Computed values

[LDA on r2SCAN+rVV10 geometries] isolated slab with 3 metal-atom layers built from bulk antipolar Pbca HfO₂ in the (201) orientation, clean slab, indexed to a 10.0 × 5.2 × 5.0 Å bulk cell (remark: not checked against measurements): bulk energy of the parent phase with respect to monoclinic P21/c bulk = 28.9 meV per cation